| Formula | Case | Theory | Remark | ¹⁷O C_Q [MHz] | EFG tensor asymmetry |
|---|---|---|---|---|---|
| a-InGaZnO4 (cooling rate 270 K/ps) | O atom (bonded to 2 In and 1 Ga; 2.42 Å from the defect) at interstitial H (charge -1; as H on metal; nearest metals In at 1.9 Å, In at 1.9 Å, Zn at 2.9 Å, Ga at 3.1 Å and Zn at 3.7 Å) | DFT-r2SCAN | such values missed their lab check; a learned potential made the glass; usually not the lowest form at this charge | 4.69 | 0.54 |